First-principles data

PBEsol predicts that rhombohedral ordered Hf0.5Zr0.5C in R-3m, rhombohedral (remark: doubtful: the k-mesh, or the interpolation on it, may be too coarse) has a density of states within about 0.4 eV of the Fermi energy of 0.101 states/eV per atom. rev-vdW-DF2 predicts that cubic Laves phase Fe2Hf has a density of states within about 0.4 eV of the Fermi energy of 0.875 states/eV per atom, a spin polarization near EF of -10.26 % and a largest local spin magnetic moment μ_spin of 1.825 μ_B. LDA gives Zn_Sn in cubic niobium-tin (25% Zn substitution) a density of states within about 0.4 eV of the Fermi energy of 1.262 states/eV per atom. PBE predicts that tetragonal MnCoSr2O5 in P4/mmm, tetragonal (remark: doubtful) has a density of states within about 0.4 eV of the Fermi energy of 0.485 states/eV per atom and a spin polarization near EF of -60.54 %.